Calculated properties

We ran r2SCAN on RhCo2Ni (space group Pmm2) and found that its DOS near E_F (about ±0.4 eV) is 0.848 states/eV per atom, its spin polarisation in the vicinity of the Fermi level is -58.41 % and its highest spin moment of any atom is 2.073 μ_B.
We ran PBEsol on Si3CGe2 (space group P3m1, no. 156) and found that its DOS near E_F (about ±0.4 eV) is 0.144 states/eV per atom.
When KHgSb (space group P-6m2, no. 187) is calculated with PBE+D3(BJ), the DOS near E_F (about ±0.4 eV) is 0.077 states/eV per atom.
When Si5C4Ge (space group Cm) is calculated with r2SCAN, the DOS near E_F (about ±0.4 eV) is 0.089 states/eV per atom.
When Co3Pt2Ni3 (space group P-4m2) (under +0.8% of biaxial strain in the (001) plane) is calculated with PBEsol, the DOS near E_F (about ±0.4 eV) is 1.217 states/eV per atom, the spin polarisation in the vicinity of the Fermi level is -51.88 % and the highest spin moment of any atom is 1.767 μ_B.
When CoNiSi4 (space group P4/mmm, no. 123) is calculated with PBEsol (remark: doubtful), the DOS near E_F (about ±0.4 eV) is 0.225 states/eV per atom.
When arsenic at the selenium position (AsSe) (site 4 of 4) in TaWSe4 (space group P-3m1, no. 164) (1/24 substitution) is calculated with LDA, the DOS near E_F (about ±0.4 eV) is 0.381 states/eV per atom.
When Ru2CoNiAl4 (space group R-3m, no. 166) is calculated with PBE, the DOS near E_F (about ±0.4 eV) is 0.270 states/eV per atom.
We ran PBEsol on C15 HfNi2 (space group Fd-3m, no. 227) and found that its DOS near E_F (about ±0.4 eV) is 0.743 states/eV per atom.
We ran LDA on nitrogen at the carbon position (NC) in Ti3C2Si (space group P63/mmc, no. 194) (25% N doping) and found that its DOS near E_F (about ±0.4 eV) is 0.352 states/eV per atom.
When NiZnSe2 (space group R-3m) (under -1.6% of biaxial strain in the (0001) plane ({111} on the underlying cubic axes)) is calculated with r2SCAN, the DOS near E_F (about ±0.4 eV) is 0.606 states/eV per atom.
We ran PBE on a neutral vacancy on the titanium sublattice (VTi) (11-fold site) in Ti2P (space group P-62m, no. 189) (27-atom host supercell) (remark: doubtful) and found that its DOS near E_F (about ±0.4 eV) is 0.702 states/eV per atom.